Within HSE06 with spin–orbit coupling, electrons in YBiO3 (R3c) is found to have a Seebeck coefficient S at T = 300 K and doping concentration 1e+18 cm⁻³ of -566 uV/K, a Seebeck coefficient S at T = 300 K and doping concentration 1e+19 cm⁻³ of -369 uV/K, a Seebeck coefficient S at T = 300 K and doping concentration 1e+20 cm⁻³ of -182 uV/K and a Seebeck coefficient S at T = 300 K and doping concentration 1e+21 cm⁻³ of -53 uV/K.
Within r2SCAN, PtSiSb (P2<sub>1</sub>/c, #14) is found to have a mean on-site interatomic force constant (IFC) for Pt of 227 N/m, a mean on-site interatomic force constant (IFC) for Si of 180 N/m and a mean on-site interatomic force constant (IFC) for Sb of 177 N/m.